HoPtSb (space group No. 216) was studied in DFT-r2SCAN, where its calculated density equals 11.39 g/cc and its ΔE vs. competing phases equals -194 meV atom⁻¹.
Within r²SCAN+rVV10, CaMgAg (space group Pnma) is found to have a magnetization M of 0.00 μB/atom.
A Zr dopant on a Ta site (Zr_Ta) in monoclinic LaTaO4 (space group No. 14) was studied in the study of a defect (r²SCAN, against HSE06's band edges), where its defect formation energy (DFE) with EF at the center of the band gap, under defect-favoring growth conditions equals 0.05 eV.
EuBe2N2 (space group No. 140) was studied in r²SCAN+rVV10, where its heat of formation equals -1.29 eV per atom.
Within DFT-r2SCAN, HfZr5C5 (space group No. 12) is found to have a shear modulus of 145 GPa and a tensile modulus of 352 GPa.
ZnAuB4C16N16 (space group No. 12) was studied in r²SCAN+rVV10, where its calculated density equals 2.05 g/cc, its ΔE vs. competing phases equals 659 meV atom⁻¹ and its cohesion energy equals 5.74 eV per atom.
Within DFT-r2SCAN, Ca2Pt7GaP3(116) surface (space group No. 119) is found to have a surface formation energy of 1.00 J/m².
Within DFT-r2SCAN, a neutral Co-site vacancy (V_Co) in FeCo5 (space group No. 164) (under cobalt-rich conditions) is found to have a formation enthalpy of 1.72 eV.
Within r²SCAN+U, GdCuO3 (space group No. 167) is found to have a shear modulus of 75 GPa and a tensile modulus of 198 GPa.
Within DFT-r2SCAN, MoAs2O7 (space group P21/c) is found to have a calculated density of 4.07 g/cc, a ΔE vs. competing phases of -1 meV atom⁻¹ and a cohesion energy of 4.70 eV per atom.
MgHg2CdS4 (space group No. 121) was studied in HSEsol, where its heat of formation equals -0.71 eV per atom.
Within the study of a defect (r²SCAN+rVV10, against HSE06's band edges, with one trapped carrier's self-interaction removed), an interstitial Cu atom (Cu_i) in PdSiSe3 (space group No. 12) is found to have a defect formation energy (DFE) with EF at the center of the band gap, under defect-favoring growth conditions of 0.72 eV and an interstitial formation energy at mid-gap (elemental reference) of 0.45 eV.
AgHg8Zn7O16 (space group No. 2) was studied in r²SCANh, where its magnetization M equals 0.00 μB/atom.
AgHC2O2 (space group No. 14) was studied in r²SCAN+rVV10, where its compression modulus equals 50 GPa.
Within DFT-PBEsol, ZrNi2Si3 (space group No. 139) is found to have an average volume per atom of 13.8 Å3/atom.
Within DFT-r2SCAN, MoMn3B4 (space group No. 6) is found to have a calculated density of 6.97 g/cc, a ΔE vs. competing phases of 24 meV atom⁻¹, a cohesion energy of 5.47 eV per atom and an electronic density of states at the Fermi level N(EF) of 0.24 per eV per atom.
KTl2BSe3 (space group No. 11) was studied in r²SCAN+rVV10, where its computed band gap equals 1.29 eV.
Ga2AsSe(110) surface (space group No. 123) was studied in DFT-PBEsol, where its surface formation energy equals 0.34 J/m².
hexagonal Co2Ge (non-spin-polarized) was studied in DFT-r2SCAN, where its average volume per atom equals 11.2 Å3/atom.
Within DFT-HSE06, Cu16MgCd7Si8S32 (space group No. 8) is found to have a computed band gap of 2.41 eV.
ordered ZnTe0.875Se0.125 (space group No. 216) was studied in r²SCAN+rVV10, where its calculated density equals 5.66 g/cc, its ΔE vs. competing phases equals 12 meV atom⁻¹ and its cohesion energy equals 2.67 eV per atom.
cubic SrNiO3(110) surface was studied in DFT-r2SCAN, where its electron work function equals 6.14 eV.
Within DFT-r2SCAN, RbGdPdO3 (space group No. 12) (remark: the magnetic order is undecided) is found to have a magnetization M of 1.17 μB/atom.
Within r²SCAN+U, a neutral Al-site vacancy (v_Al) in AlVW2O8 (space group No. 13) is found to have a change in net magnetic moment per vacancy of 3 μ_B.
Within DFT-HSE06, Tl4ZrS4 (space group No. 2) is found to have a computed minimum direct band gap of 2.13 eV.
Th4C2O (space group No. 12) was studied in DFT-r2SCAN, where its average volume per atom equals 20.7 Å3/atom.
Within DFT-r2SCAN, NdLu2Ni9 (space group No. 166) is found to have an average energy of a set of vacancies of 1.05 eV.
InSiSe3 (space group No. 162) was studied in HSE06 with spin-orbit coupling, where its difference between the direct and fundamental band gaps (HSE06+SOC) equals 0.25 eV and its HSE06 band gap reduction due to spin-orbit coupling equals 0.01 eV.
Within HSE06, as a correction to r²SCAN+rVV10, stannite-type CuZn2InSe4(110) surface is found to have a HSE06 ionisation potential (IP) of 5.80 eV and a HSE06 electron affinity of 4.33 eV.
Within DFT-r2SCAN, Li3Cu8(012) surface (space group No. 2) is found to have an electron work function of 3.87 eV.
Within DFT-r2SCAN, BaB4Se7(110) surface (space group No. 31) is found to have a surface formation energy of 0.39 J/m².
Li2PbO3 (space group No. 15) was studied in DFT-HSE06, where its computed minimum direct band gap equals 2.48 eV and its bandgap calculated with spin–orbit coupling (SOC) equals 2.28 eV.